Task: estimate the r²SCAN result for CdSnO2 (space group Pmm2) (at 16 GPa).
Answer: theoretical band gap E_g 0.0 eV

Task: estimate the MACE-MPA-0 (machine-learned potential) result for VTiK4F10 (space group C2/m, No. 12).
Answer: lowest optical phonon frequency at Γ (imaginary shown as negative) 52.72 cm^-1

Task: estimate the HSE result for Ni3Ru4Cu (space group P2/m, No. 10) (remark: without LO-TO splitting).
Answer: highest phonon wavenumber at q = 0 (without LO–TO splitting) 261 cm^-1

Q: What does MACE-MPA-0 (machine-learned potential) give for CoFe4Mn4 (space group I4/mmm, No. 139)?
A: The E_form is 0.1 eV per atom.

Q: What does GGA-PBEsol give for GaIn2As3 (space group C2/m, No. 12)?
A: The average distance from the As site to its 8 nearest neighbors is 3.005 Å.

Q: What does DD-r2SCANH give for CdMgC2N4 (space group R-3m, No. 166)?
A: The theoretical minimum direct band gap is 5.551 eV.

Q: What does r²SCAN give for TcCsF6 (space group R-3m, No. 166) (-1.5% biaxial strain in the (0001) plane)?
A: The energy relative to the unstrained structure is 0.951 meV per atom and the average of the two in-plane principal stresses (tension taken as positive) is -0.418 GPa.

Q: What does optB88-vdW give for Ti3Nb2Mo2 (space group C2/m)?
A: The theoretical band gap E_g is 0.0 eV.

Task: estimate the GGA-PBEsol result for Cd3HgSe2Te2 (space group R3m, No. 160) (-3% biaxial strain in the (10-10) plane).
Answer: volume per atom 30 Å^3/atom

Task: estimate the HSE result for Cd3P2O8 (space group P-1).
Answer: E_form -1.9 eV per atom

Task: estimate the optB88-vdW result for HfCu2P2 (space group P-3m1, No. 164) (-1.5% biaxial strain in the (0001) plane).
Answer: volume per atom 15 Å^3/atom

Task: estimate the rev-vdW-DF2 result for CSe (space group Pnma, No. 62).
Answer: volume per atom 26 Å^3/atom